We ran transition-state theory on optB88-vdW//r²SCAN+rVV10 (no better than guessing on published processes) on the initial uptake of HfCl4 after the inhibitor (dimethylamino)trimethylsilane (100 Pa; a layer with a one-molecule gap in each cell wherever it stays, which leaves bare Al2O3 with none) on bare Cu(111) versus bare amorphous Al2O3 (precursor supplied at 10 Pa) (remark: r2SCAN+rVV10 missed its lab check on sticking probabilities; first steps on ideal surfaces, not a film's selectivity; one patch of a glass that a learned potential made; the limits are for a further step that takes 1 s or no time; this approach missed its lab check on selectivity; uptake on bare Al2O3 may be too high) and found that its lower limit of log10 of the uptake rate on Cu(111) over that on bare Al2O3 (150 °C) is -8.1, its lower limit of log10 of the uptake rate on Cu(111) over that on bare Al2O3 (250 °C) is -9.6, its lower limit of log10 of the uptake rate on Cu(111) over that on bare Al2O3 (350 °C) is -10.6, its upper limit of log10 of the uptake rate on Cu(111) over that on bare Al2O3 (150 °C) is 0.0, its upper limit of log10 of the uptake rate on Cu(111) over that on bare Al2O3 (250 °C) is 0.0 and its upper limit of log10 of the uptake rate on Cu(111) over that on bare Al2O3 (350 °C) is 0.0.